Simulation summary

GGA-PBEsol predicts that ordered In0.5Al0.5Sb [P-4m2] has an atomic volume of 31.9 Å3/atom.